Simulation summary

compound & symmetry & case & functional & remark & result \\
\hline
AlN & - & complex of zirconium replacing aluminum and zirconium replacing aluminum, in the q = -2 charge state & r2SCAN meta-GGA & such values missed their lab check, which had only other elements & initial-state ΔBE(Al 2p) vs. defect-free crystal (single atom at r = 2.6 Å from defect center) -1.30 eV; initial-state ΔBE(Al 2p) vs. defect-free crystal (single atom at r = 2.7 Å from defect center) -1.30 eV; initial-state ΔBE(Al 2p) vs. defect-free crystal (single atom at r = 3.3 Å from defect center) -0.98 eV; initial-state ΔBE(Al 2p) vs. defect-free crystal (single atom at r = 3.5 Å from defect center) -0.70 eV; initial-state E$_B$(defective) − E$_B$(pristine) for Al 2p, averaged over 2 atoms 4.1 Å from the defect center -0.67 eV \\
rhombohedral perovskite LaAlO$_3$ & - & complex of nitrogen replacing oxygen and an oxygen vacancy, in the q = +1 charge state & r2SCAN meta-GGA & such values missed their lab check, which had only other elements & initial-state ΔBE(Al 2p) vs. defect-free crystal (single atom at r = 1.5 Å from defect center) -0.26 eV; initial-state ΔE$_B$(La 3d), defective minus perfect crystal, for a single atom 2.3 Å from the defect centre (lower signed value of 2 site types there) -0.22 eV; initial-state ΔE$_B$(La 3d) w.r.t. perfect crystal (one atom at r = 2.3 Å from defect center, higher-valued of 2 site types at this r) 0.01 eV; initial-state ΔBE(Al 2p) vs. defect-free crystal (single atom at r = 3.0 Å from defect center) -0.13 eV; initial-state ΔBE(Al 2p) vs. defect-free crystal (single atom at r = 3.1 Å from defect center) 0.22 eV; initial-state ΔBE(La 3d) vs. defect-free crystal (single atom at r = 3.5 Å from defect center) 0.10 eV \\
α-Al2O3 & R-3c & F on O's site next to Y on Al's site, charge -1 & r2SCAN meta-GGA & such values missed their lab check, which had only other elements & initial-state ΔBE(Al 2p) vs. defect-free crystal (single atom at r = 2.2 Å from defect center) -0.21 eV; initial-state ΔBE(Al 2p) vs. defect-free crystal (single atom at r = 2.3 Å from defect center) -0.77 eV; initial-state ΔBE(Al 2p) vs. defect-free crystal (single atom at r = 2.5 Å from defect center) -1.27 eV; initial-state ΔBE(Al 2p) vs. defect-free crystal (single atom at r = 3.0 Å from defect center) -0.17 eV \\